Simulation summary

GGA-PBEsol gives the (001) surface plane of rock-salt hafnium mononitride (Fm-3m) (film thickness 9.0 Å) a work function of 2.26 eV. As measured, HfN (Fm-3m) has a work function of 3.7 eV.
GGA-PBEsol predicts that an ultrathin sheet of Sn2PbCdCl8 (remark: doubtful: it includes the strain energy of another functional's geometry) has a mixing enthalpy ΔH_mix with respect to PbSnCl4 and CdSnCl4 in the same 2D structure of 1.444 meV per atom.